Σ5 (310)[001] symmetric tilt coincidence-site-lattice boundary in CsCl-type NiAl with Zn occupying the Al site, 1 solute atom per 0.78 nm²
functional: RPBE
remark: not checked against measurements
segregation energy from a substitutional site in bulk NiAl (negative if bound) (most stable site): -0.29 eV

Cl replacing Ni at the coincidence interface between NiAl(110) and Ru(0001), substituting on the most open Ni site, one solute atom per 0.93 nm², matched at 8:15 surface cells, rotated by 30°, Ru strained by -0.2% and -2.2%
functional: r2SCAN
remark: not checked against measurements; an idealized interface, with no sites tried inside the Ru
segregation energy from a substitutional site in bulk NiAl (negative if bound): -1.59 eV